According to PBEsol, CaYPt2 (P4/mmm) (uniaxially strained by -0.75% along [001]) has a volume of 20.5 Å³/atom.
At the r2SCAN level, Pt2Cu2Al (I4/mmm) shows an elastic constant C33 of 199.6 GPa, an elastic constant C44 of 104.3 GPa, a Poisson's ratio (Hill average) of 0.348, a longitudinal speed of sound in a polycrystal of 4.581 km/s, a transverse speed of sound in a polycrystal of 2.211 km/s and an elastic Debye temperature of 312.2 K.
According to PET-MAD-S 1.6 (machine-learned potential), lithium hexafluoroniobate (C2/m) (remark: without LO-TO splitting) has a highest zone-center phonon of 680 cm-1.
According to PET-OMat-S (machine-learned potential), SrCdBiF (P4/nmm) (uniaxially strained by -2% along [110]) has a volume of 25.5 Å³/atom.